DFT results

At the DFT-PBE level, TaVO₄ in I4₁md shows a N(E) within ~0.4 eV of E_F of 0.308 states/eV per atom, a near-E_F spin polarization of 98.44 % and a maximum spin magnetic moment on a single atom of 2.062 Bohr magnetons.
At the DFT-PBE level, MgRh₆P₄ in P-6m2 shows a N(E) within ~0.4 eV of E_F of 0.438 states/eV per atom.
At the PBEsol+SOC level, monoclinic Nb₆C₅ in C2/m shows a N(E) within ~0.4 eV of E_F of 0.343 states/eV per atom.
According to WC, V₂MoS₆ in P4₂/mnm (under an applied pressure of 5 GPa) has a N(E) within ~0.4 eV of E_F of 0.689 states/eV per atom.
At the AM05 level, Cu3Au-type ZnPt₃ (lattice parameters set to NiPt₃ values) shows a N(E) within ~0.4 eV of E_F of 0.762 states/eV per atom.
At the DFT-r2SCAN level, Os₃NiSb₃As₅ in Pm (lattice parameters set to Fe₃NiSb₃As₅ values) (remark: doubtful: the average over energy may be far from the value at the Fermi level itself, and can even change the other way) shows a N(E) within ~0.4 eV of E_F of 0.230 states/eV per atom.
At the DFT-PBEsol level, AuCu₃Sn₄ in Pmma (biaxially strained by +1% in the (001) plane) shows a N(E) within ~0.4 eV of E_F of 0.341 states/eV per atom, an energy difference ΔE with respect to the unstrained lattice of 1.525 meV/atom and a mean in-plane normal stress in the tension-positive convention of 1.364 GPa.
At the DFT-PBE level, Ta4Co7Cu in C2/m (+0.5% biaxial strain in the (100) plane) shows a N(E) within ~0.4 eV of E_F of 1.349 states/eV per atom.
According to DFT-PBEsol, CuO₂ in Fd-3m has a N(E) within ~0.4 eV of E_F of 0.798 states/eV per atom, a near-E_F spin polarization of 59.72 % and a maximum spin magnetic moment on a single atom of 0.307 Bohr magnetons.
According to DFT-r2SCAN, MgNi₂O₄ in Fd-3m (NM calculation) (remark: doubtful) has a N(E) within ~0.4 eV of E_F of 0.895 states/eV per atom.
At the DFT-PBE level, In₈NAs₄Sb₃ in P3m1 shows a N(E) within ~0.4 eV of E_F of 0.104 states/eV per atom.
At the DFT-PBE level, IrCoCu₄Al₆ in P2/m shows a N(E) within ~0.4 eV of E_F of 0.351 states/eV per atom.
At the RPBE level, Cu₄AlVO₈ in P2/m shows a N(E) within ~0.4 eV of E_F of 0.527 states/eV per atom and a maximum spin magnetic moment on a single atom of 0.001 Bohr magnetons.
At the DFT-PBE level, In₇N₅As₂ in R3m shows a N(E) within ~0.4 eV of E_F of 0.123 states/eV per atom.
At the DFT-r2SCAN level, TaNbO₄ in Pmmm (under uniaxial strain of -1.2% in the [010] direction) shows a N(E) within ~0.4 eV of E_F of 0.396 states/eV per atom and an axial stress under uniaxial loading (tensile positive) of -5.501 GPa.
At the DFT (LDA) level, HfTi₄S₅Se₅ in P3m1 shows a N(E) within ~0.4 eV of E_F of 0.291 states/eV per atom.
According to DFT-PBEsol, MnFe₂Pt₄Ni₅ in Pmmm (under uniaxial strain of +2% in the [100] direction) has a N(E) within ~0.4 eV of E_F of 0.882 states/eV per atom, a near-E_F spin polarization of -32.27 %, a maximum spin magnetic moment on a single atom of 3.417 Bohr magnetons, an energy difference ΔE with respect to the unstrained lattice of 2.928 meV/atom and an axial stress under uniaxial loading (tensile positive) of 3.779 GPa.
At the DFT-PBEsol level, Pb₃Nb₂SnO₉ in Cm (lattice parameters set to Pb₃Ti₂SnO₉ values) shows a N(E) within ~0.4 eV of E_F of 0.342 states/eV per atom.
According to DFT-PBEsol, TaWSe₄ in Pmmn (+2% uniaxial deformation along [001], cell otherwise fixed) (remark: doubtful) has a N(E) within ~0.4 eV of E_F of 0.452 states/eV per atom.
According to optB86b-vdW, ZrNbN₂ in Fd-3m has a N(E) within ~0.4 eV of E_F of 0.364 states/eV per atom.
According to AM05, HfSi in Cmmm (starting from the Amm2 structure) has a N(E) within ~0.4 eV of E_F of 0.521 states/eV per atom.
At the rev-vdW-DF2 level, Pb₂Si₆C₇Ge in P3m1 (biaxially strained by -1.2% in the (0001) plane) shows a N(E) within ~0.4 eV of E_F of 0.135 states/eV per atom, an energy difference ΔE with respect to the unstrained lattice of 4.632 meV/atom and a mean in-plane normal stress in the tension-positive convention of -4.447 GPa.
According to LAK, WTaS₃Se in Pm has a N(E) within ~0.4 eV of E_F of 0.370 states/eV per atom.
At the DFT (LDA) level, Ti₃MoS₇Se in P3m1 (under uniaxial strain of +3.6% in the [11-20] direction) (remark: doubtful) shows a N(E) within ~0.4 eV of E_F of 0.353 states/eV per atom.
At the DFT (LDA) level, La₃BiAl₂O₉ in P4/mmm (remark: doubtful) shows a N(E) within ~0.4 eV of E_F of 0.292 states/eV per atom.
At the DFT-r2SCAN level, LuBa2Cu3O6 in P4/mmm shows a N(E) within ~0.4 eV of E_F of 0.359 states/eV per atom.
According to DFT-r2SCAN, HfZrH₄ in P4/mmm (remark: doubtful: the cells may differ in a second way, such as a distortion that only some of them made, so their differences needn't come from the stated change) has a N(E) within ~0.4 eV of E_F of 0.198 states/eV per atom and a total energy with respect to the R-3m-ordered phase of -8.121 meV/atom.
According to rVV10, Ge₂As₂Te₅ in P-3m1 (P-3m1 ordered phase, 0% dissimilar pairs) has a N(E) within ~0.4 eV of E_F of 0.413 states/eV per atom and a configurational energy relative to the ordered P-3m1 structure containing 29% unlike pairs of 27.36 meV/atom.
At the DFT-r2SCAN level, Ru₃IrO₈ in Cmmm (biaxially strained by -2% in the (010) plane) shows a N(E) within ~0.4 eV of E_F of 0.484 states/eV per atom, an energy difference ΔE with respect to the unstrained lattice of 20.36 meV/atom and a mean in-plane normal stress in the tension-positive convention of -15.67 GPa.
At the RPBE level, W₂MoO₉ in P4/mmm shows a N(E) within ~0.4 eV of E_F of 0.093 states/eV per atom.
At the DFT-PBEsol level, WRe2SnTe8 in Pm (at 4 GPa) shows a N(E) within ~0.4 eV of E_F of 0.602 states/eV per atom.
According to optB88-vdW, Ti₆AlN₇ in C2/m has a N(E) within ~0.4 eV of E_F of 0.367 states/eV per atom.